Calculated properties

Si dangling bond back-bonded to two O and one Ge near the SiO2/Ge(001) interface, 1.1 Å into the amorphous SiO2 from interface 2, total charge 0, reaction: Si• + H2 → Si-H + H | r²SCAN + transition-state theory with a kT/h prefactor (remark: one path at one site in one model; the bonds that change differ from those named; the released atom ends up bonded, not free; an end point may not be fully relaxed; the same calculation in HSE06 missed its lab check) | log10 of the backward rate constant in s⁻¹, including ZPE correction, at 125 °C: -2.0 | log10 of the backward rate constant in s⁻¹, including ZPE correction, at 400 °C: 4.3
a-In-Ga-O (cation ratio In:Ga = 1:5), O atom (bonded to 1 In and 2 Ga at 1.82 to 2.15 Å), non-defective cell, melt-quench realization 4 | HSE06 on r²SCAN geometries (remark: such values missed their lab check; a learned potential made the glass) | NQCC C_Q for ¹⁷O: 6.34 MHz
reaction Cu(P(CH3)3)(acac)* → Cu(P(CH3)3)* + acac* on Al-terminated θ-CuAl2(001) precovered with 21.9 Cu per nm², 1.83 nm² cell, acac: acetylacetonate | RPBE//rev-vdW-DF2 (remark: the surface itself rearranges; a bond is so stretched that an adsorbate may be little more than its pieces; the layer rearranges into a lower form than its reference; an adsorbed state may be short-lived; it may split as it lands; the saddle has no imaginary mode on a rigid slab; counts from the reactant's rearranged layer; the layer is metastable) | energy barrier for the surface reaction from the adsorbed initial state: 0.42 eV
hydroxylated (-111) face of monoclinic-phase ZrO2 bearing 4.5 bridging OH groups per square nanometer, N atom (bonded to 2 C and Si, and to Zr of the surface) of intact adsorbed SiH2(NEt2)2, θ = 0.75 nm⁻² | r²SCAN ΔSCF on r²SCAN+rVV10 geometries (remark: its lab check passed, but had no case like this; a bond of the surface opens) | N 1s binding energy (referenced to the vacuum level of the adsorbate-free surface, calibrated to one measured line): 403.09 eV
hexacoordinate site on the (01-12) face of GaF3, reaction Ga(Me2amd)* + F* + H(Me2amd)(g) → Ga(Me2amd)2* + HF(g) (Me2amd = N,N'-dimethylacetamidinate) at a top Ga atom (originally bonded to 6 F), 2.01 nm² supercell | rev-vdW-DF2//r²SCAN+rVV10 (remark: not checked against measurements; a state may be metastable) | reaction energy ΔE for taking up the ligand: 0.42 eV
gaseous InF3(OMe2), name: (dimethyl ether)trifluoroindium | G0W0@ωB97X-D3(BJ)//ωB97X-D3(BJ) (remark: not checked against measurements) | ionization energy of occupied level 14, counted from the highest, degenerate levels grouped: 25.6 eV | ionization energy of occupied level 15, counted from the highest, degenerate levels grouped: 25.7 eV | ionization energy of occupied level 16, counted from the highest, degenerate levels grouped: 34.1 eV | ionization energy of occupied level 17, counted from the highest, degenerate levels grouped: 34.7 eV
the gas-phase dissociative electron attachment e⁻ + S(OtBu)2 → S(OtBu)⁻ + OtBu | r²SCAN-D4//ωB97X-D3(BJ) (remark: not checked against measurements) | thermodynamic threshold (T = 0 K): 1.09 eV
4H-SiC (11-20), clean, surface C atom (bonded to 3 Si, and to In of the adsorbate; level with the adsorbate-free surface's top heavy atom) beside reacted InMe3 (split into CH3In (on C and Si), CH3 (on Si) and CH3 (on C)), θ = 0.93 nm⁻² | HSE06 ΔSCF on r²SCAN+rVV10 geometries (remark: its lab check passed, but had no case like this; other products may be lower) | C 1s binding energy (referenced to the vacuum level of the adsorbate-free surface, calibrated to one measured line): 288.14 eV | C 1s relative binding energy (substrate line set to zero): 0.25 eV
amorphous In-Ga-Zn oxide (In:Ga:Zn = 2:1:3), O atom (bonded to 1 In and 2 Zn; to 1 In and 3 Zn without the defect; 3.24 Å from the defect) at an O vacancy (charge 0; the missing O was bonded to 3 In and 1 Zn; nearest metals In at 2.2 Å, In at 2.3 Å, Zn at 2.4 Å, Zn at 3.2 Å and Zn at 3.2 Å) | LAK on r²SCAN geometries (remark: such values missed their lab check; a learned potential made the glass; it may ionize in a larger cell; includes a lasting rearrangement of the glass) | NQCC C_Q for ¹⁷O: -1.84 MHz
Si(OH)3-NHSiH3 + HF reaction in water (Si–N bond breaking, silicon nitride cluster model), no additional explicit H2O molecules, 1 mol/L etchant, associative route | ωB97M-V/C-PCM//B3LYP-D4 (remark: this method missed its lab check) | ΔG of the reactant complex vs. separated reactants (25 °C): 3.9 kJ/mol | Gibbs free energy difference ΔG at 25 °C of transition state 1 (Si-F formation accompanied by H transfer) with respect to the sum of the isolated reactants: 53.7 kJ/mol | free energy of the adduct intermediate relative to the isolated reactants at 25 °C: -38.5 kJ/mol | ΔG‡(TS2) with respect to the separated reactants for Si–N bond scission at 25 °C: -30.3 kJ/mol | relative free energy of the product complex (PC) at 25 °C, with the sum of the isolated reactants set to zero: -58.3 kJ/mol
2H-WSe2 (P63/mmc) with Br on 2.08% of the Se sites (6.7×10²⁰ cm⁻³), bulk layered crystal, periodic array of neutral dopants, at the undoped r2SCAN+rVV10 lattice, no spin-orbit coupling | TASK on r²SCAN+rVV10 geometries (remark: not checked against measurements) | rigid-band EF − E_CBM of the pure host at equal electron concentration: 0.131 eV | g(EF) of the undoped host in the rigid-band model at equal electron concentration: 1.1e+22 per eV per cm³
S in-diffusion at Sc-terminated ScSi(010), axes c < a < b, 1.7 S atoms/nm², from the most stable surface site to the most stable site within 2.15 Å below the surface | rev-vdW-DF2 (remark: not checked against measurements; run without spin, though it may be magnetic; a whole plane shifted sideways, so it may depend on the slab's size; a lower route may have been missed; the saddle leads to a state with a displaced host atom) | overall barrier height excluding zero-point energy: 3.80 eV | zero-point energy (ZPE) contribution to the activation barrier: 0.01 eV | preexponential factor A at 300 °C: 8.7e+11 s⁻¹
cubic zinc-blende AlN with 4.17% of the cations substituted by In and 4.17% by Lu, stress-free, Al44In2Lu2N48 SQS supercell, one configuration | r²SCAN+rVV10 (remark: not checked against measurements) | a-axis lattice parameter: 4.420 angstrom
amorphous Ga-Zn oxide (Ga:Zn = 2:1), Ga atom (bonded to 4 O; 3.03 Å from the defect) at interstitial H (charge +1; as a hydroxyl; nearest metals Ga at 2.4 Å, Zn at 2.5 Å, Ga at 2.6 Å, Ga at 3.0 Å and Ga at 3.1 Å) | LAK on r²SCAN geometries (remark: such values missed their lab check; a learned potential made the glass; the sign means little, as η is near 1) | ⁷¹Ga quadrupolar coupling constant C_Q: 12.6 MHz
water-phase oxidation of Si-Si in the silicon model cluster Si(SiH3)3-SiH3 by peroxyacetic acid with HF, 3 additional explicit waters, 1 M preassociated etchant, alternative (not the lowest) path, one-step oxidation | PBE0-D3(BJ)/SMD//B3LYP-D4 (remark: this method missed its lab check; a structure keeps a stray imaginary mode) | activation free energy at 25 °C (largest rise from the reactants or any earlier minimum): 107.3 kJ/mol
bare Si(100), with buckled dimers (p(2×2)), band of the skeletal bend at CH bonded to two C and Hf (mixed with the bend of CH bonded to two C and Hf; skeletal bend at Hf bonded to five C, two N and two Si; the higher in wavenumber of 2 such; one mode per cell) at the reacting site after the step HfCp(NMe2)3 → Hf(C5H5)(NMe2)2* + NMe2*, 1.2 nm² cell | rev-vdW-DF2 (remark: the product may have lower forms) | vibrational frequency in the harmonic approximation: 833 cm⁻¹
Zr(CH3NCH2) on aluminum-terminated D0₂₃-structured ZrAl3(110) | RPBE//rev-vdW-DF2 (remark: the same calculation in rev-vdW-DF2 missed its lab check) | ΔE_form (ref. Zr(s), CH4(g), NH3(g), H2(g)): 2.19 eV
amorphous multicomponent oxide with In, Ga and Zn cations in a mole ratio of 3:1:1, O atom (bonded to 4 In; 2.84 Å from the defect) at interstitial H (charge -1; as H on metal; nearest metals In at 1.8 Å, In at 2.2 Å, In at 2.8 Å, Ga at 3.6 Å and In at 3.6 Å) | r²SCAN (remark: such values missed their lab check; a learned potential made the glass; the structure isn't a minimum in HSE06; usually not the lowest form at this charge; includes a lasting rearrangement of the glass) | NQCC C_Q for ¹⁷O: 1.85 MHz | electric field gradient asymmetry parameter: 0.74
ordered inverse spinel zinc orthostannate in P4_122, Be_Sn | DD-RSH-CAM (remark: this charge state isn't settled) | nearest-neighbor Be-O distance (charge state -2): 1.55 angstrom | Be off-site displacement, q = -2: 0.88 angstrom
amorphous multicomponent oxide with In, Ga and Zn cations in a mole ratio of 1:4:1, O atom (bonded to 2 In, 1 Ga and 1 Zn; to 2 In and 1 Ga without the defect; 2.63 Å from the defect) at interstitial H (charge -1; as a hydroxyl; nearest metals Ga at 2.4 Å, Zn at 2.5 Å, Ga at 2.8 Å, In at 2.8 Å and Zn at 3.0 Å) | LAK on r²SCAN geometries (remark: such values missed their lab check; a learned potential made the glass; metals trap two of the electrons, and in HSE06 such forms are almost never as stable as charge +1) | NQCC C_Q for ¹⁷O: 4.00 MHz
amorphous SiO2 surface model (OH coverage = 4.1 nm⁻²), band of the O-C stretch of CH3 bonded to O (one mode per cell) at the reacting site after the step O-H* + SiMe3(OMe) → O-SiMe2(OMe)* + CH4, 1.5 nm² surface cell | rev-vdW-DF2 (remark: not checked against measurements; one small patch, and a learned potential made the glass; the product may have lower forms) | IR intensity per cell from the dynamic dipole normal to the surface: 1.6 km/mol
CNH2(ads) → CNH(ads) + H(ads) on Al-terminated NiAl(100) | harmonic transition-state theory on rev-vdW-DF2 (remark: this method missed its lab check on barriers) | log10(kf/s⁻¹) at 200 °C: 4.9 | log10(kf/s⁻¹) at 300 °C: 6.3 | log10(kf/s⁻¹) at 400 °C: 7.3 | 300 °C reverse rate constant per site at unit coverages, log10(k/s⁻¹): -3.4
OH-terminated α-Al2O3(1-102) with terminal and bridging OH densities of 4.1 and 4.1 nm⁻², respectively, surface O atom (bonded to 2 H and Al; accepting an H bond from O, donating an H bond to O; 0.1 Å above the adsorbate-free surface's top heavy atom) beside reacted HCl (split into Cl (on Al) and H (on O)), θ = 0.82 nm⁻² | PBEsol ΔSCF on r²SCAN+rVV10 geometries (remark: its lab check passed, but had no case like this; other products may be lower) | O 1s binding energy (referenced to the vacuum level of the adsorbate-free surface, calibrated to one measured line): 538.89 eV | O 1s relative binding energy (substrate line set to zero): 3.02 eV
glassy InGaZnO4, In atom (bonded to 6 O; 3.74 Å from the defect) at an O vacancy holding one H (charge -1; as H on metal; the missing O was bonded to 3 In and 1 Zn; nearest metals In at 2.1 Å, In at 2.1 Å, In at 2.4 Å, Zn at 2.4 Å and Zn at 3.0 Å) | r²SCAN (remark: such values missed their lab check, which had only other elements; a learned potential made the glass; it may ionize in a larger cell; metals trap two of the electrons, and in HSE06 such forms are almost never as stable as charge +1) | ¹¹⁵In quadrupolar coupling constant C_Q: -196 MHz | electric field gradient asymmetry parameter: 0.89